SrPt2Cd4 (space group P42/mnm, no. 136), Sr_{Pt}^{0}, 28-atom cell / DFT-r2SCAN / avg. 1NN radial relaxation around the defect (+ outward, − inward): 0.204 Å / maximum host-atom displacement: 0.622 Å
In2Ga2P3Sb (space group P1, no. 1), V_{P}^{0} (next to 3 Ga and 1 In), 32-atom cell / DFT-r2SCAN / avg. 1NN radial relaxation around the defect (+ outward, − inward): -0.187 Å / maximum host-atom displacement: 1.315 Å
Pd4Te5S3 (space group P3m1, no. 156), V_{Te}^{0} (site 2 of 5), 36-atom cell / r2SCAN+rVV10 / avg. 1NN radial relaxation around the defect (+ outward, − inward): -0.203 Å / maximum host-atom displacement: 0.319 Å
Mn2Fe3Co4Ni3 (space group Cm), neutral Co vacancy (next to 5 Co, 4 Mn and 3 Ni), 36-atom cell / DFT-PBEsol (remark: doubtful) / avg. 1NN radial relaxation around the defect (+ outward, − inward): -0.018 Å / maximum host-atom displacement: 0.061 Å
AuGeAs2 (space group I-42d), neutral Au vacancy, 32-atom cell / DFT-r2SCAN / avg. 1NN radial relaxation around the defect (+ outward, − inward): -0.226 Å / maximum host-atom displacement: 0.235 Å
Ag5Al (space group Cmmm, no. 65), V_{Ag}^{0} (site 3 of 3), 36-atom cell / DFT-r2SCAN / avg. 1NN radial relaxation around the defect (+ outward, − inward): -0.044 Å / maximum host-atom displacement: 0.094 Å
Hf3ZrC2Sn2 (space group P3m1, no. 156), V_{C}^{0} (next to 6 Hf), 32-atom cell / DFT-r2SCAN / avg. 1NN radial relaxation around the defect (+ outward, − inward): 0.061 Å / maximum host-atom displacement: 0.063 Å
Ta4NbWP6 (space group Imm2), neutral P vacancy (next to 2 Nb, 3 Ta and 1 W), 36-atom cell / DFT-r2SCAN / avg. 1NN radial relaxation around the defect (+ outward, − inward): -0.003 Å / maximum host-atom displacement: 0.074 Å
Ga3AlNP3 (space group R3m, no. 160), V_{Ga}^{0} (next to 1 Ga and 3 N), 32-atom cell / DFT-r2SCAN / avg. 1NN radial relaxation around the defect (+ outward, − inward): 0.382 Å / maximum host-atom displacement: 0.461 Å
LaCu2GaGe (space group I4mm), neutral Cu vacancy, 25-atom cell / DFT-r2SCAN / avg. 1NN radial relaxation around the defect (+ outward, − inward): -0.006 Å / maximum host-atom displacement: 0.108 Å
Sc2CoGa (space group P4/mmm, no. 123), V_{Ga}^{0}, 32-atom cell / DFT-r2SCAN / avg. 1NN radial relaxation around the defect (+ outward, − inward): -0.021 Å / maximum host-atom displacement: 0.066 Å
CaIr2Sn2 (space group P4/nmm, no. 129), Ir_{Sn}^{0} (4-fold site), 30-atom cell / DFT-r2SCAN / avg. 1NN radial relaxation around the defect (+ outward, − inward): -0.060 Å / maximum host-atom displacement: 0.071 Å
Zr2CoAl8 (space group P4/mmm, no. 123), V_{Al}^{0} (site 2 of 3), 33-atom cell / DFT-r2SCAN / avg. 1NN radial relaxation around the defect (+ outward, − inward): -0.028 Å / maximum host-atom displacement: 0.052 Å
WMn2Si (space group P4/mmm, no. 123), V_{W}^{0}, 32-atom cell / DFT-r2SCAN / avg. 1NN radial relaxation around the defect (+ outward, − inward): -0.061 Å / maximum host-atom displacement: 0.061 Å
MgCo2BiO6 (space group R3), neutral Co vacancy (site 1 of 2), 40-atom cell / DFT-r2SCAN / avg. 1NN radial relaxation around the defect (+ outward, − inward): 0.118 Å / maximum host-atom displacement: 0.249 Å
ScTaC2 (space group Pmmn, no. 59), V_{Sc}^{0}, 32-atom cell / DFT-r2SCAN / avg. 1NN radial relaxation around the defect (+ outward, − inward): 0.057 Å / maximum host-atom displacement: 0.094 Å
vacancy-ordered double perovskite cesium tellurium chloride, Te_{Cl}^{0}, 36-atom cell / DFT-r2SCAN / avg. 1NN radial relaxation around the defect (+ outward, − inward): -0.144 Å / maximum host-atom displacement: 0.172 Å
Sc4Ru3In (space group P4/mmm), neutral Ru vacancy (site 2 of 3), 32-atom cell / DFT-r2SCAN / avg. 1NN radial relaxation around the defect (+ outward, − inward): 0.043 Å / maximum host-atom displacement: 0.094 Å
TaMo7N8 (space group Cm, no. 8), V_{Mo}^{0} (site 3 of 5), 32-atom cell / DFT-PBEsol / avg. 1NN radial relaxation around the defect (+ outward, − inward): 0.001 Å / maximum host-atom displacement: 0.132 Å
Nb3Co8Al (space group P3m1, no. 156), Co_{Nb}^{0} (next to 1 Al, 12 Co and 3 Nb), 36-atom cell / DFT-PBEsol / avg. 1NN radial relaxation around the defect (+ outward, − inward): -0.047 Å / maximum host-atom displacement: 0.246 Å
SiGe (space group Pmmn), neutral Si-on-Ge antisite, 32-atom cell / DFT-r2SCAN / avg. 1NN radial relaxation around the defect (+ outward, − inward): -0.038 Å / maximum host-atom displacement: 0.040 Å
Y8AuGe5 (space group I-4, no. 82), V_{Y}^{0} (next to 3 Ge), 28-atom cell / DFT-r2SCAN / avg. 1NN radial relaxation around the defect (+ outward, − inward): 0.141 Å / maximum host-atom displacement: 0.474 Å
Y3Ir2Pd (space group Cmmm, no. 65), V_{Ir}^{0}, 24-atom cell / DFT-r2SCAN / avg. 1NN radial relaxation around the defect (+ outward, − inward): 0.003 Å / maximum host-atom displacement: 0.036 Å
FrSbO3 (space group P-1, no. 2), V_{Sb}^{0}, 30-atom cell / DFT-HSE06 / avg. 1NN radial relaxation around the defect (+ outward, − inward): 0.186 Å / maximum host-atom displacement: 0.360 Å